Computed values

At the DFT-HSE06 level, ordered Hf0.25Zr0.5Ti0.25O2 (Pm) (+1% strain applied along the [001] axis) shows a calculated band gap of 5.03 eV.
According to rVV10, SnO (tin(II) oxide) (Pmn21) (remark: doubtful) has a lattice constant c of 3.929 Å.
At the DFT-r2SCAN level, ordered ScIn0.5Ga0.5S3 (P-6m2) shows a volume of 22.0 Å³ per atom.
At the DFT-PBEsol level, Fe3Ge (Pm-3m) shows a magnetic moment of 1.56 μB per atom. As measured, Fe3Ge (Pm-3m) has a saturation moment per atom of 1.65 μB (cubic).
According to DFT-PBE, Ge3Si3N8 (R3) (+1% biaxial strain in the (0001) plane) has an electron effective mass of 0.33 electron masses.
According to DFT-HSE06, a 2D sheet of WO2 (tungsten(IV) oxide) has a calculated smallest direct gap of 2.773 eV.
According to DFT-PBEsol, alpha-elemental boron (R-3m) (uniaxial strain ∥ [1-100]: +3%, transverse dimensions constant) (remark: without LO-TO splitting) has a highest zone-center phonon of 1160 cm⁻¹.
According to revPBE, ordered Hf0.5Zr0.5O2 (P21) (+0.8% (100) biaxial strain) has a hole mass (harmonic mean over directions) of 2.485 m_e.
At the PW91 level, CuPt-ordered InP0.5As0.5 shows an energy relative to the P3m1 structure of -7.43 meV/atom.
According to DFT-r2SCAN, AlSb (aluminium antimonide) (Pmmn) has a density of states within about 0.2 eV of the Fermi level of 0.514 states/eV per atom and a mean Fermi velocity of 7.188 10⁵ m/s.
According to PBE+D3(BJ), CuGaO2 (copper(I) gallium oxide) (P4mm) has a lattice constant a of 3.930 Å, a lattice constant c of 3.178 Å, a density of 5.591 g/cm³ and a mean distance to the nearest neighbour of 1.995 Å. In experiments on CuGaO2 (R-3m), the density is 6.034 g/cm³ (X-ray).
At the DFT-PBEsol level, Hf3ZrCN3 (Pmm2) shows a density of states within about 0.2 eV of the Fermi level of 0.288 states/eV per atom.